A neutral Se vacancy defect (next to 3 W) in NbWSe₄ [P6̄m2] (24-atom supercell, elemental reference states) was studied in MACE-MPA-0 (machine-learned potential) (remark: doubtful: it includes the strain energy of another functional's geometry), where its ΔE_f equals 2.9 eV. Within PBEsol, ordered Zr₀.₅Ti₀.₅H [Pmmm] is found to have a lattice parameter along the a axis of 3.025 angstrom, a lattice parameter b of 3.105 angstrom and a unit cell dimension c of 4.770 angstrom.